DFT results

Ti2NO (R-3m, rhombohedral), (11-20) face, 6.0 Å film by DFT (PBE) (remark: doubtful: it includes the strain energy of another functional's geometry) -> surface energy σ 2.36 J m⁻²
Ru2Pt (Immm), (010) surface, 5.7 Å film by DFT (PBE) -> surface energy σ 2.78 J m⁻²
KF (Fm-3m), (001) surface, 10.6 Å film by DFT (PBEsol) -> surface energy σ 0.19 J m⁻²
rutile-type IrO2, (100) face, 9.1 Å film by r2SCAN+rVV10 -> surface energy σ 2.68 J m⁻²
δ′-Ti2N (I41/amd), (110) surface, 10.2 Å film by DFT (PBEsol) -> surface energy σ 3.03 J m⁻²
rock salt HfN, (001) face, 11.3 Å film by optB88-vdW (remark: doubtful: it includes the strain energy of another functional's geometry) -> surface energy σ 1.86 J m⁻²
SrCaPCl (P4/mmm, tetragonal), (110) face, 6.1 Å film by DFT (PBEsol) -> surface energy σ 0.34 J m⁻²
rutile VO2, (100) face, 4.6 Å film by DFT (PBE) (remark: doubtful: it includes the strain energy of another functional's geometry) -> surface energy σ 0.81 J m⁻²
rock salt NaH, (110) face, 6.8 Å film by PET-MAD-S 1.6 (machine-learned potential) -> surface energy σ 0.56 J m⁻²
MgZnSSe (P3m1, trigonal), (11-20) face, 10.0 Å film by SevenNet-0 (machine-learned potential) -> surface energy σ 0.43 J m⁻²
chalcopyrite CuAlS2 (I-42d, tetragonal), (110) face, 5.7 Å film by PBE+D3 (remark: doubtful: it includes the strain energy of another functional's geometry) -> surface energy σ 0.75 J m⁻²
ordered Sn0.5Ge0.5O2 (Cmmm, orthorhombic), (010) face, 13.3 Å film by SevenNet-0 (machine-learned potential) -> surface energy σ 0.92 J m⁻²
AlCu (P4/mmm, tetragonal), (110) face, 9.8 Å film by DFT (PBE) (remark: doubtful: it includes the strain energy of another functional's geometry) -> surface energy σ 1.05 J m⁻²
Ta2NbN3 (Imm2, orthorhombic), (010) face, 4.5 Å film by PW91 (remark: doubtful: it includes the strain energy of another functional's geometry) -> surface energy σ 3.25 J m⁻²
Ni2GaAl2 (P3m1, trigonal), (11-20) face, 8.0 Å film by DFT (PBEsol) -> surface energy σ 1.76 J m⁻²
ordered Zr0.5Ti0.5Si2 (F222, orthorhombic), (110) face, 8.5 Å film by DFT (r2SCAN) (remark: doubtful: it includes the strain energy of another functional's geometry) -> surface energy σ 2.06 J m⁻²
Ga3SbS4 (I4/mmm, tetragonal), (100) face, 11.0 Å film by DFT (PBE) -> surface energy σ 0.14 J m⁻²
Y2AlSi2 (Immm, orthorhombic), (100) face, 8.1 Å film by PET-MAD-S 1.6 (machine-learned potential) -> surface energy σ 1.44 J m⁻²
LiBC5 (Amm2, orthorhombic), (010) face, 7.6 Å film by PET-MAD-S 1.6 (machine-learned potential) -> surface energy σ 3.57 J m⁻²
zhangpeishanite (BaFCl), (100) face, 8.9 Å film by DFT (PBE) -> surface energy σ 0.37 J m⁻²
chalcopyrite CuInS2, (110) face, 3.9 Å film by DFT (PBEsol) (remark: doubtful: it includes the strain energy of another functional's geometry) -> surface energy σ 0.52 J m⁻²
Zr3Al (P63/mmc, hexagonal), (0001) face, 7.5 Å film by EAM (force field) -> surface energy σ 1.20 J m⁻²
InBi (P4/nmm, tetragonal), (100) face, 4.9 Å film by DFT (PBE) (remark: doubtful: it includes the strain energy of another functional's geometry) -> surface energy σ 0.25 J m⁻²
rock salt ZnO, (110) face, 9.1 Å film by DFT (PBE) (remark: doubtful: it includes the strain energy of another functional's geometry) -> surface energy σ 1.33 J m⁻²